Calculated properties

At the DD-PBE0 on HSE06 geometries level, lutetium on the hafnium site (Lu_Hf) in ferroelectric orthorhombic hafnium oxide (charge 0, spin 1/2, about C1 symmetry, nucleus: Hf with 7 O at 2.09 to 2.22 Å, 2.12 Å from the atom with the most spin) (remark: a lower, rearranged state exists; the defect's images may have set the spin's place; the electron may be partly the host's own; the isotropic part lacks core polarization) shows an A_iso(¹⁷⁷Hf) of -14.6 MHz and a dipolar ¹⁷⁷Hf hyperfine coupling constant T (A∥ = a_iso + 2T) of -0.45 MHz.